First-principles data

[DFT-PBEsol] Mg4Mn4Sn3Ge (space group I4mm): longitudinal sound speed in the polycrystalline material = 4.613 km s⁻¹, vt (polycrystal) = 2.434 km s⁻¹, θD^el = 309.0 K
[GFN1-xTB (tight binding)] orthorhombic B₄P₂AsSb (space group No. 38): longitudinal sound speed in the polycrystalline material = 7.967 km s⁻¹, vt (polycrystal) = 4.922 km s⁻¹, θD^el = 681.2 K
[MACE-MPA-0 (machine-learned potential)] AuNi3 (space group Pm-3m): longitudinal sound speed in the polycrystalline material = 4.738 km s⁻¹, vt (polycrystal) = 2.490 km s⁻¹, θD^el = 355.6 K
[DFT-PBEsol] RbKAgSb (space group Ama2): longitudinal sound speed in the polycrystalline material = 2.653 km s⁻¹, vt (polycrystal) = 1.422 km s⁻¹, θD^el = 144.7 K